Simulation summary

Cs$_2$AmCl$_4$ [I4/mmm, No. 139] / r2SCAN+rVV10 / shortest Am–Cl bond length 2.77 Å / shortest Cs–Cl bond length 3.36 Å
Mg6AlBi [Amm2] / r2SCAN / imaginary part of the interband dielectric function at 0.5 eV 127 / imaginary part of the interband dielectric function at 0.75 eV 105 / imaginary part of the interband dielectric function at 1 eV 74 / imaginary part of the interband dielectric function at 1.25 eV 57 / imaginary part of the interband dielectric function at 1.5 eV 39 / imaginary part of the interband dielectric function at 2 eV 22
VBr2·2H2O [C2/m] / r2SCAN+U+rVV10 / shortest O–H bond length 0.97 Å / shortest V–O bond length 2.11 Å / shortest H–Br bond length 2.37 Å
Au$_7$Zn$_2$Al [C2/c, No. 15] / r2SCAN / calculated E$_g$^SOC 0.00 eV
PuBrF [P4/nmm, No. 129] / r2SCAN+U / Drude plasma energy ħΩ_p 0.59 eV / r.m.s. Fermi speed 1.55 ×10⁵ m/s / product of resistivity and mean free path 442 ×10⁻¹⁶ Ω m² / ω$_p$,min 0.04 eV / maximum plasma frequency 0.72 eV / ρλ product along the best axis 296 ×10⁻¹⁶ Ω m²
Ca$_8$PN$_4$ [F$\bar{4}$3m, No. 216] / r2SCAN / mean Bader atomic volume of calcium 16.1 Å³ / mean Bader atomic volume of phosphorus 52.3 Å³ / mean Bader atomic volume of nitrogen 23.9 Å³
Zr$_2$VPd [P4/mmm, No. 123] / r2SCAN / bare conduction-electron plasma energy E$_p$ 3.04 eV / minimum unscreened plasma energy over polarizations 2.61 eV / lowest plasmon energy ħω_pl 11.02 eV / localized surface plasmon resonance quality factor −ε$_1$/ε$_2$ at 633 nm 0.00 / percentage of solar radiation absorbed by an opaque slab 41 % / daylight transmission at 10 nm thickness 20 %
CsMoF7 [Pa-3] / r2SCAN / average Bader charge of Cs 0.97 e / average Bader charge of Mo 3.23 e / average Bader charge of F -0.60 e
Sr$_2$Pt$_4$Ge$_3$Bi [P$\bar{4}$m2, No. 115] / r2SCAN / ρ × λ (worst axis) 46.6 ×10⁻¹⁶ Ω m²
Ca7Mg3 [C2/m] / r2SCAN / Re(ε) at 633 nm -9.1 / imaginary permittivity ε″ at 633 nm 5.2
skutterudite Sn$_3$Ir$_2$S$_3$ / r2SCAN / average Bader charge of Sn 1.01 e / average Bader charge of Ir -0.39 e / average Bader charge of S -0.75 e
Ti$_6$Rh$_5$Pt [Immm, No. 71] / r2SCAN / Drude plasma energy ħΩ_p 4.51 eV / r.m.s. Fermi speed 3.60 ×10⁵ m/s / product of resistivity and mean free path 10.1 ×10⁻¹⁶ Ω m² / ω$_p$,min 3.95 eV / maximum plasma frequency 5.41 eV / ρλ product along the best axis 7.29 ×10⁻¹⁶ Ω m²
BaV$_{13}$O$_{18}$ [P1, No. 1] / HSE06 / calculated bandgap 1.3 eV
C4H6CdClN2O4P [P-1, No. 2] / HSE06 / calculated min. direct gap 4.26 eV / calculated E$_g$^SOC 4.22 eV
Sc4TaRh5 [P4/mmm] / r2SCAN / electronic DOS at the Fermi energy 0.54 per eV per atom
BaAg6Bi2 [P4/mmm] / r2SCAN+rVV10 / CIELAB lightness L* 74 / a* 3 / b* (CIELAB color) -5 / CIELAB chroma C* 6